Computed values

Calculations on Fe3Y2CaC6 [No. 38] with r2SCAN yield a largest atom-resolved magnetic moment of 1.75 Bohr magnetons, a net magnetization of 0.00 T, an absolute DOS spin polarization at E_F of 0.00 % and an energy gain of the FM state over the most stable alternative spin configuration of -6.5 meV per magnetic atom.